Simulation summary

1. a-SiO2 with an OH site density of 4.1 sites/nm², reaction O-H* + Hf(OtBu)4 → O-Hf(OtBu)3* + tBuOH (Hf(OtBu)4 = tetrakis(tert-butoxo)hafnium) at a full inhibitor layer of acetic acid (bound by AcOH + OH* → C2H3O2* + H2O; 3.4 per nm²), 1.45 nm² cell: rev-vdW-DF2//r2SCAN+rVV10 (remark: not checked against measurements; one patch of a glass that a learned potential made; the separated products may be too high; the slab has a lower form) net reaction energy with reactants and products at infinite separation -0.41 eV
2. first saddle point on the pathway for aqueous-phase Si–N cleavage by H3PO4 in a Si(NH2)(OH)2–N(SiH3)2 cluster representing silicon nitride, 3 further explicit waters, etchant at 1 mol/L, associative path; at this point: Si-O forms: B3LYP-D4/C-PCM Si-N bond distance (bond to the leaving group) 1.710 Å, imaginary frequency magnitude 70 1/cm, length of the partially formed Si-O bond 2.484 Å, angle between the incoming and leaving groups at the reaction center 85 °
3. fluorinated monoclinic HfO2(-111) at a coverage of 18.3 F nm⁻², one impact of a neutral 15 eV Ar atom, incident along the normal, aimed at a point 0.1 Å from the highest atom, which is F, on a line that passes 0.08 Å from F 1.8 Å above the top and 0.69 Å from Hf at the top, slab at 0 K, depths below the host's highest atom, negative above it: r2SCAN molecular dynamics (remark: the total energy wasn't well conserved; one trajectory, not a mean) slab KE at t = 1.3 fs 0.00 eV, slab KE at t = 8.9 fs 0.00 eV, slab KE at t = 16.7 fs 0.10 eV, slab KE at t = 26.3 fs 3.05 eV, slab KE at t = 28.7 fs 3.25 eV, slab KE at t = 69.6 fs 7.33 eV
4. monoclinic zirconia, zirconium self-interstitial, charge +1, spin 1/2, about C1 symmetry, nucleus: Zr with 7 O at 2.05 to 2.28 Å, 5.32 Å from the atom with the most spin: HSE06 (remark: hardly checked against measurements for such a metal; much of the isotropic part may be the PAW potential's error; the isotropic part is numerically unsure by about 3 MHz; the orbital term is left out, and may be large; the isotropic part lacks core polarization) isotropic component of the ⁹¹Zr hyperfine tensor -6.42 MHz
5. Hf0.5Zr0.5O2:(Ga,Ta) in the polar Pca2₁ phase, on 12.5% and 12.5% of cation sites respectively, stress-free, one quasi-random Hf12Zr12Ga4Ta4O64 cell, single domain, axis 1 the long one and 3 along the polarization as counted from fluorite: r2SCAN+rVV10 (remark: not checked against measurements; functionals disagree widely) e33 -2.11 C/m2
6. ceria (CeO2), interstitial magnesium atom: r2SCAN (remark: this charge state isn't settled) r_min(Mg–O), charge state q = +1 2.25 Å
7. AlH3(N(CH3)3) adsorbed on Al-terminated γ-TiAl(110): detailed balance with unit sticking on optB88-vdW//rev-vdW-DF2 (remark: the same calculation in rev-vdW-DF2 missed its lab check on binding energies) common logarithm of the desorption rate coefficient k_des in s⁻¹ at 200 °C -1.0, common logarithm of the desorption rate coefficient k_des in s⁻¹ at 300 °C 2.2, common logarithm of the desorption rate coefficient k_des in s⁻¹ at 400 °C 4.5
8. H2 adsorbed on the Si-terminated NiSi2(111) surface: optB88-vdW//rev-vdW-DF2 (remark: the same calculation in rev-vdW-DF2 missed its lab check) Ead (negative = bound) -0.06 eV